With r2SCAN, from the Fermi surface, we obtain for Tc2Si (Pnma, no. 62) an average plasma frequency of 3.28 eV. With fully quasi-harmonic phonons in HSE06 (with r2SCAN's k-mesh correction), we obtain for CaDyScSe4 (P2/m, no. 10) a directionally averaged coefficient of linear thermal expansion at 300 K from HSE06 within the full quasiharmonic approximation of 11.6 ppm/°C. Calculations on CsSn2Bi2 (I4/mmm, no. 139) with r2SCAN+rVV10 yield a total magnetic moment per atom of 0.00 μ_B/atom. With r2SCAN+rVV10, we obtain for Hf2Ge (P6_3/mmc, no. 194) a total magnetic moment per atom of 0.00 μ_B/atom. With HSE06, we obtain for BaCa2Y6O12 (P-6, no. 174) (temperature: 300) a highest principal lattice thermal conductivity at 300 K from the Peierls–Boltzmann equation with the HSE06 hybrid functional of 5.01 W/(m·K), an isotopically pure mean κL at 300 K (HSE06, BTE) of 3.02 W/(m·K), a τ_4ph⁻¹/τ_tot⁻¹ for heat-carrying phonons at T = 300 K (HSE06, Boltzmann equation) of 7.6 %, a MFP below which phonons contribute 50% of κ_lat at 300 K (HSE06, BTE) of 10.9 nm, an a-axis lattice thermal conductivity at 300 K (BTE, HSE06) of 2.02 W/(m·K) and a κ_lat along the b axis at 300 K from the phonon Boltzmann equation in HSE06 of 2.02 W/(m·K). With r2SCAN+rVV10, we obtain for D022 NbAl3 (I4/mmm) a shear modulus G of 116 GPa and a Young's modulus of 273 GPa. Calculations on Na3SbO4 (P2/c, no. 13) with phonons at Γ and the response to a field (r2SCAN) yield an εs (AMSET input) of 10.0 and a ħω_po of 48 meV. With AMSET without the carriers' screening of phonons (r2SCAN's bands fitted to HSE06's, with spin-orbit coupling), we obtain for CdInPS (R3m, no. 160) an AMSET electron drift mobility at T = 900 K of 116 cm² V⁻¹ s⁻¹, a peak n-type thermoelectric power factor S²σ at 900 K from AMSET of 6.1 μW/(cm K²), an AMSET-predicted Seebeck coefficient α at 900 K for 10¹⁹ cm⁻³ electron doping of -197 μV K⁻¹, a peak n-type ZT at 900 K with an assumed lattice thermal conductivity of 0.41, an AMSET electron mobility along the second-best axis at 900 K of 116 cm² V⁻¹ s⁻¹ and an intrinsic electron–polar-phonon scattering rate at 900 K of 88.8 per ps.